Simulation summary

hexagonal Mn3Ge in P63/mmc, dilute Al solute
functional: r²SCAN
remark: it replaces Ge
dissolution energy at saturation: -0.07 eV
ΔV on adding the solute: 0.5 Å³ per solute atom

Na2PdO2 in Immm, Ca at the Na position, under the most favorable growth conditions for the defect
functional: r²SCAN with HSE06 band edges
remark: further charges may be stable
formation energy with the Fermi level at midgap: 1.54 eV

Y4C5 in Pbam, neutral C-site vacancy, C-rich environment, lattice site 4h, frac. coords 0.1 0.66 0.5
functional: r²SCAN
energy of formation: 1.4 eV

Rb2Cu2TiS4 in P42/mcm, interstitial H
functional: HSE
(+1/-1) level relative to the valence band maximum: 1.71 eV
(+1/-1) level's depth below the conduction band minimum: 0.92 eV

lithium hexathiohypodiphosphate (Li4P2S6) in P-3m1, Li-site vacancy, 6h site at (0.33, 0, 0.5), under the most favorable growth conditions for the defect
functional: r²SCAN with HSE06 band edges
remark: further charges may be stable
formation energy with the Fermi level at midgap: -0.36 eV

Mo2Se3S in P3m1, S antisite on the Mo site, Wyck. 1a, frac. coords. 0 0 0
functional: DD-RSH-CAM
remark: further charges may be stable
(0/-1) level relative to the valence band maximum: 0.72 eV
(0/-1) level's depth below the conduction band minimum: 0.51 eV

PbSb2O6-type calcium metaantimonate, W at the Sb position
functional: r²SCAN with HSE06 band edges
photoluminescence linewidth at 300 K for recombination of a valence-band hole with the defect in charge state 0: 0.63 eV

(001)-oriented BaSr2O3 surface in Immm, top layer half a plane of BaO, then Sr
functional: r²SCAN
γ_surf: 0.7 J/m2

Sr3Co(CN)3 in P63/m, Sr vacancy migration, ion charge: 2, path: the easiest
functional: HSE06 on a learned potential's paths
activation barrier for hopping: 1.31 eV

Na2Ba2UO2S4 in P-1, Mg at the Na position
functional: r²SCAN with HSE06 band edges
remark: further charges may be stable
E_ZPL (hole capture, initial charge 0): 1.71 eV
lattice reorganization energy λ (h⁺ capture, initial q = 0): 0.47 eV
mean phonon energy ħω for hole capture at q = 0: 49 meV
lower-bound estimate of the Huang–Rhys parameter S for hole trapping in charge state 0: 9.7
classical activation energy for non-radiative capture of a hole by the defect with charge 0: 0.81 eV
emission maximum assuming radiative hole capture by a center of charge 0: 1.24 eV

inverse spinel zinc orthostannate in Imma, Li at the Zn position, multiplicity 4, Wyckoff letter c, fractional position 0.25, 0.25, 0.25
functional: DD-RSH-CAM
remark: further charges may be stable
(+1/-1) level relative to the valence band maximum: 1.17 eV
(+1/-1) level's depth below the conduction band minimum: 3.14 eV

AcSF in P4/nmm, N at the S position
functional: r²SCAN with HSE06 band edges
remark: further charges may be stable
N_unpaired (q = +3): 0.00
N_unpaired (q = +2): 1
N_unpaired (q = 0): 1
N_unpaired (q = -1): 0.00